First-principles data

* HfZrS2Te2, neutral Hf-on-Te antisite (next to 1 Hf and 2 Zr) in a sheet, 36-atom cell: r²SCAN (remark: doubtful) work function 4.55 eV
* VH4O2Cl2 (space group C2/m): r²SCAN (remark: not the ground state) lattice constant a 7.241 Å, lattice constant b 8.786 Å, lattice constant c 3.628 Å
* Ca4ZrPd5 (space group P4/mmm): PBEsol (remark: without LO-TO splitting) highest zone-center phonon frequency 216 cm⁻¹
* Ba<sub>2</sub>HN (space group P-3m1): HSE06 shear modulus (Hill average) 18.48 GPa, Young's modulus (Hill average) 46.79 GPa, elastic constant C11 70.63 GPa, elastic constant C12 36.87 GPa, elastic constant C13 6.34 GPa, elastic constant C33 65.62 GPa
* Ca<sub>4</sub>Pt<sub>3</sub> intermetallic (space group R-3m), (10-11) facet, 12.4 Å film: PBEsol surface energy 0.93 J/m²
* LaCo2AsN (space group Cmcm), (100) surface, 5.6 Å film: PBEsol net magnetic moment 0.04 μB per atom
* TaTiCoRu5 (space group Pm): r²SCAN density 11.85 g/cm³, mean distance to the nearest neighbour 2.605 Å, lattice constant a 4.757 Å, lattice constant b 4.304 Å, lattice constant c 5.428 Å, β of the conventional cell 90.75 °
* barium palladium germanide BaPd<sub>3</sub>Ge (space group Imma), silver atom occupying a palladium lattice site (site 2 of 2), 1 in 18: PBEsol density of states within about 0.4 eV of the Fermi level 0.422 states/eV per atom
* ordered In<sub>0.8</sub>Al<sub>0.2</sub>N(100) surface (space group I-4m2), 3.4 Å film: HSE06 (remark: doubtful: the cells may differ in a second way, such as a distortion that only some of them made, so their differences needn't come from the stated change) computed band gap 1.93 eV
* AgO<sub>4</sub>PZn (space group I-4): GW (G0W0@r²SCAN) computed smallest direct gap 5.060 eV
* Ag<sub>3</sub>PSe<sub>4</sub> (space group Pmn2<sub>1</sub>), sulfur atom occupying a selenium lattice site (site 1 of 3), 1 in 16: HSE06 computed widest gap near the Fermi level 1.360 eV, computed gap between filled and empty levels 1.360 eV
* Ta<sub>3</sub>VCr<sub>7</sub>Al intermetallic (space group P3m1), neutral vacancy on the tantalum sublattice (next to 1 Al, 12 Cr and 3 Ta), 36-atom cell: r²SCAN mean outward shift of the defect site's first shell of neighbours -0.026 Å, largest shift of a host atom 0.074 Å